Calculated properties

With HSE06, we obtain for Ga2Al3P5 (I-4m2) (at 3 GPa) a lowest zone-center optical phonon frequency (negative if imaginary) of 92.42 cm-1.
Calculations on BaMgAl (I4/mmm) (-2% uniaxial strain along [110]) with PBEsol yield a lowest zone-center optical phonon frequency (negative if imaginary) of 67.07 cm-1.
With PBEsol, we obtain for orthorhombic TaNbBi2 (No. 25) (ε_biax = +2% in the (010) plane, all other strains zero) a lowest zone-center optical phonon frequency (negative if imaginary) of 38.15 cm-1.
Calculations on chalcopyrite CGSe (P = 2 GPa) with r2SCAN yield a lowest zone-center optical phonon frequency (negative if imaginary) of 63.43 cm-1, a mean κ_lat (T = 300 K) of 10.47 W/(m·K), a κ_lat ⊥ c at room temperature of 10.15 W/(m·K), a c-axis lattice thermal conductivity at room temperature of 11.13 W/(m·K) and an average κ_L at room temperature (isotopically pure) of 10.59 W/(m·K).
With N12, we obtain for tetragonal CoNiP (No. 129) a lowest zone-center optical phonon frequency (negative if imaginary) of 127.5 cm-1.
Calculations on tetragonal Ni2AgZn (No. 123) with r2SCAN yield a lowest zone-center optical phonon frequency (negative if imaginary) of 131.2 cm-1.
Calculations on MoPt2 (Immm) (-1.5% uniaxial strain along [100]) with r2SCAN yield a lowest zone-center optical phonon frequency (negative if imaginary) of 108.2 cm-1.
Calculations on tetragonal Sr2Ni2GaGe (No. 99) with PBEsol yield a lowest zone-center optical phonon frequency (negative if imaginary) of 38.75 cm-1.